Formula  Space group  Theory  Remark  Formation energy [eV/atom]
MgBeCdSe3  Cc  WC  doubtful: it includes the strain energy of another functional's geometry  -0.84